Calculated properties

formula, symmetry, system, method, ΔEf [eV]
Tm5Si2Sb2, Cmce, "V_Sb^{0}, Sb-rich chemical potentials", DFT-r2SCAN, 3.92
Sr2FeCrAsO3, P4/nmm, "V_As^{0}, As-rich chemical potentials", DFT-r2SCAN, 3.57
ordered NiGe0.75Si0.25, P2_1/m, "V_Ni^{0}, in the nickel-rich limit, 2e position at fractional coordinates 0.99, 0.25, 0.6", DFT-r2SCAN, 1.35
D019 WIr3, -, "V_W^{0}, W-rich chemical potentials", DFT-r2SCAN, 2.26
ScAg4, I4/m, "V_Sc^{0}, Sc-rich chemical potentials", DFT-r2SCAN, 2.18
SrY2Si3O10, P2_1/m, "V_Si^{0}, 4f site (0.3, 0.56, 0.7), under Si-rich conditions", DFT-r2SCAN, 12.26
V2GeC, P63/mmc, "neutral C vacancy, C-rich", DFT-r2SCAN, 2.11
Ba3FeN3, P6_3/m, "V_Ba^{0}, Ba-rich chemical potentials", DFT-r2SCAN, 2.44
NbRh, Pmma, "V_Rh^{0}, 2f site (0.25, 0.5, 0.53), under Rh-rich conditions", DFT-r2SCAN, 2.91
dreyerite (bismuth orthovanadate), -, "Vac_O^{0}, O-rich chemical potentials", DFT-r2SCAN, 4.90
proustite silver orthothioarsenite, -, "V_Ag^{0}, Ag-rich chemical potentials", DFT-r2SCAN, 0.29
Bi2S6O21, P-1, "V_S^{0}, Wyckoff position 2i (0.2, 0.67, 0.91), S-rich limit", DFT-r2SCAN, 6.94
La2GaN3, C2/c, "V_N^{0}, in the nitrogen-rich limit, 4e position at fractional coordinates 0, 0.6, 0.25", DFT-r2SCAN, 2.37
C3H5NO2SZn, P2_12_12_1, "V_N^{0}, N-rich chemical potentials", r2SCAN+rVV10, 3.31
FeB-type zirconium monogermanide, -, "V_Zr^{0}, Zr-rich chemical potentials", DFT-r2SCAN, 3.24
In4As3P, Pmm2, "neutral As vacancy, site 1c at 0.5 0 0.25, As-rich", r2SCAN+rVV10, 2.67
V2GaC, P63/mmc, "neutral V vacancy, V-rich", DFT-r2SCAN, 3.35
vanadium(IV) telluride (VTe2), C2/m, "Vac_Te^{0}, Te-rich chemical potentials", r2SCAN+rVV10, 1.57
Sb2AsS2, C2/m, "V_As^{0}, As-rich chemical potentials", r2SCAN+rVV10, 1.68
Cu2O, Cmcm, "neutral Cu vacancy, site 4c at 0 0.31 0.25, Cu-rich", DFT-r2SCAN, 0.13
LiPr2(CN2)2F3, C2/c, "neutral C vacancy, C-rich", DFT-r2SCAN, 3.15
La6ZnSb2, P-62m, "V_Zn^{0}, Zn-rich chemical potentials", r2SCAN+rVV10, 1.16
Ta3Zn2N, P4_132, "V_Ta^{0}, Ta-rich chemical potentials", DFT-r2SCAN, 2.95
K2NiF4-type SRO214, -, "V_Ru^{0}, Ru-rich chemical potentials", DFT-r2SCAN, 2.16